Crystal	Case	Functional	Remark	Result
OH-terminated amorphous Al2O3 (7.2 OH nm⁻²)	reaction O-H* + HfCl4 → O-HfCl3* + HCl at a full inhibitor layer of bis(dimethylamino)dimethylsilane (bound by SiMe2(NMe2)2 + H* → SiC4H12N* + C2H7N; 1.8 per nm²), less one molecule per cell,, lateral cell area: 1.11 nm²	r2SCAN+rVV10	not checked against measurements; one patch of a glass that a learned potential made; the slab has a lower form	saddle-point energy relative to the isolated reactants -1.67 eV; Ea from the adsorbed state 1.00 eV; transition-state destabilization by the inhibitor (positive if raised), inhibited minus uninhibited surface at their respective best sites 0.02 eV; energy of the adsorbed products relative to the separated reactants -1.77 eV; energy of the separated products relative to the separated reactants -1.48 eV
bare (001)-oriented monoclinic WO3 surface	ordered monolayer of the sulfonic acid C12H26O3S (R-SO3H → RSO3* + H*, R = dodecyl, H* on a surface anion), grafting density 3.69 molecules/nm², 2 per simulation cell	optB88-vdW on rev-vdW-DF2 geometries	this kind of calculation missed its lab check; such changes were mostly too negative; protons moved, so the layer isn't quite the equation's product	coating-induced vacuum level shift without band bending -0.71 eV
aqueous cleavage of the Si-O bond of SiF2-O in the ring SiF2O(SiH2O)2 (a cluster model of strained SiO2) by HF with H3O⁺	associative mechanism, 3 additional explicit waters, preformed etchant complex at 1 mol/L	LC-ωPBE-D3(BJ)/SMD//B3LYP-D4	this method missed its lab check; the change with temperature is unreliable	log10(k_Eyring/s⁻¹) per bond at 80 °C with 1 mol/L pre-associated etchant 1.5
c-Si	pair made of substitutional C and substitutional Ga, charge -1, atom: Ga with 1 C at 2.15 Å and 3 Si at 2.44 Å, part of the defect	HSE06 ΔSCF on r2SCAN geometries	such values missed their lab check, which had only other elements; one k-point can split like atoms by about 0.3 eV	Ga 2p core-level binding energy shift relative to substitutional Ga on the Si site in charge state -1 0.41 eV